Computed values

[r2SCAN molecular dynamics] hafnium oxide, O primary knock-on atom (PKA), baddeleyite, monoclinic, a < b < c, β = 99°, PKA with 4 Hf nearest bonded neighbours, 192 atoms, 0 K, PKA [1 0.58 -0.25], angle to a bonded-neighbour direction 31°, impact parameter 1.0 Å relative to the O atom 2.8 Å ahead, E_R = 35.7 eV, single trajectory: E_pot(t = 2.71 fs) − E_pot(perfect crystal) = 2.46 eV, E_pot(t = 3.8 fs) − E_pot(perfect crystal) = 5.39 eV, E_pot(t = 5.49 fs) − E_pot(perfect crystal) = 12.00 eV, E_pot(t = 8.7 fs) − E_pot(perfect crystal) = 15.57 eV, E_pot(t = 12.39 fs) − E_pot(perfect crystal) = 13.14 eV, E_pot(t = 18.52 fs) − E_pot(perfect crystal) = 19.00 eV
[DD-PBE0 on HSE06 geometries] α-alumina (space group R-3c), Zn_Al-Zn_Al complex, charge +1, spin 3/2, about C1 symmetry, nucleus: O with 3 Al at 1.89 to 1.96 Å and 1 Zn at 2.14 Å, 2.48 Å from the atom with the most spin (remark: the ground state is unsure): ¹⁷O A_iso = -13.9 MHz, anisotropic part b of the ¹⁷O hyperfine interaction (A∥ = a_iso + 2b) = -25.8 MHz, ¹⁷O nuclear quadrupole coupling e²Qq/h = -8.48 MHz, Voronoi atomic spin population ρ = 0.469 electrons
[r2SCAN+rVV10] Ge(100)-(2×1) surface made up of H–Ge–Ge–SH dimers with all SH groups on one side of the row, gain peak (mostly the S-H stretch of weakly hydrogen-bonded SH bonded to Ge) in the infrared difference spectrum (after less before, reacting groups only, field normal to the surface, 20 cm-1 line width) of the step S-H* + Hf(NMe2)4 → S-Hf(NMe2)3* + HNMe2, 1.3 nm² surface cell (remark: the product may have lower forms): vibrational frequency in the harmonic approximation = 2495 cm⁻¹
[optB88-vdW//rev-vdW-DF2] the reaction SiH4* + I* → SiH3* + HI* on Si-terminated tetragonal MoSi2(112) precovered with 5.6 I per nm², 1.24 nm² cell (remark: the same calculation in rev-vdW-DF2 missed its lab check on clean surfaces' barriers; the surface itself rearranges; the layer rearranges into a higher form than its reference, and a lower one may exist; the search may have missed a lower arrangement of the layer): barrier height from the separately adsorbed reactants = 1.52 eV